DFT results

formula; system; functional; result
uncharged aqueous species [Cu(C4H4NO2)(H2O)]; "linear, singlet, ligand bound by 1 amide N; ligand, in any protonation state: succinimidate"; ωB97M-V/SMD//B3LYP-D4 with no outer waters; "E(HOMO) -9.335 eV; lowest unoccupied MO energy (orbital may be spatially diffuse) 0.622 eV; implicit-solvent free energy of solvation -112.6 kJ mol⁻¹; molecular electric dipole moment 6.34 D"
aqueous [Ge(C4H4O6)(OH)2(H2O)]; "trigonal bipyramidal, singlet, ligand bound by 1 alcohol O and 1 carboxyl O, protonated at alcohol O and carboxyl O; ligand, in any protonation state: L-tartrate"; ωB97M-V/SMD//B3LYP-D4 with no outer waters; "E(HOMO) -10.430 eV; lowest unoccupied MO energy (orbital may be spatially diffuse) 0.441 eV; implicit-solvent free energy of solvation -215.0 kJ mol⁻¹; molecular electric dipole moment 17.22 D"
aqueous [Ni(CHO2)(H2O)5]⁺; "octahedral, triplet, ligand bound by 1 carboxyl O; ligand, in any protonation state: formate"; ωB97M-V/SMD//B3LYP-D4 with no outer waters; "E(HOMO) -10.245 eV; lowest unoccupied MO energy (orbital may be spatially diffuse) 0.496 eV; implicit-solvent free energy of solvation -356.2 kJ mol⁻¹; magnitude of the dipole moment with the center of mass as origin 12.45 D"
uncharged aqueous species [WO(HO2)(H2O2)(O2)(OH)]; "roughly pentagonal bipyramidal, singlet, ligand bound by 3 O and 2 OH, protonated at O and coordinated O ×2; ligand, in any protonation state: peroxide"; ωB97M-V/SMD//B3LYP-D4 with no outer waters; "E(HOMO) -10.184 eV; lowest unoccupied MO energy (orbital may be spatially diffuse) 0.407 eV; implicit-solvent free energy of solvation -126.7 kJ mol⁻¹; molecular electric dipole moment 11.20 D"